r2SCAN predicts that Cu₃WO₆ (#205) has a convex hull distance ΔE_hull of 32 meV/atom, a cohesive energy (E_coh) of 5.03 eV per atom, a density ρ of 6.69 g/cc and a DFT+SOC formation energy of -1.351 eV per atom. When it is measured, the density is 6620 kg/m³.